First-principles data

Within r²SCAN on HSE06 geometries, the B_i defect in 4H-carborundum (4H polytype, charge +2, spin 1/2, about C3v symmetry, nucleus: C with 4 Si at 1.88 to 1.90 Å, 4.22 Å from the atom with the most spin, mean of 3 alike) (remark: in a test radical the isotropic part was over 25% off the all-electron value) is found to have a ¹³C isotropic hyperfine parameter a_iso of 26.3 MHz and a ¹³C anisotropic hyperfine parameter b (A∥ = a + 2b) of 2.46 MHz.